Computed values

a-InGaZnO4 cooled at a rate of 270 × 10¹² K/s, O atom (bonded to 1 In and 2 Zn; to 1 In, 1 Ga and 2 Zn without the defect; 2.54 Å from the defect) at an O vacancy (charge 0; the missing O was bonded to 2 In, 1 Ga and 1 Zn; nearest metals Ga at 1.5 Å, Zn at 2.2 Å, In at 2.3 Å, In at 2.8 Å and Ga at 3.3 Å) by r2SCAN (remark: not checked against measurements; a learned potential made the glass; with the core hole its sign may differ) => initial-state O 1s core-level shift (CLS) from the mean O binding energy in the defect-free film -0.02 eV, initial-state oxygen 1s core-electron binding energy minus that of the same atom without the defect -0.59 eV
amorphous In-Ga oxide (In:Ga = 1:2), O atom (bonded to 2 In and 1 Ga; 3.18 Å from the defect) at an O vacancy holding one H (charge +1; as H on metal; the missing O was bonded to 4 In; nearest metals In at 2.1 Å, In at 2.2 Å, In at 2.3 Å, Ga at 3.3 Å and In at 3.6 Å) by r2SCAN (remark: not checked against measurements; a learned potential made the glass; without the cell's charged background, about 0.2 eV higher per unit of positive charge; with the core hole its sign may differ) => initial-state O 1s core-level shift (CLS) from the mean O binding energy in the defect-free film 0.27 eV, initial-state oxygen 1s core-electron binding energy minus that of the same atom without the defect 0.04 eV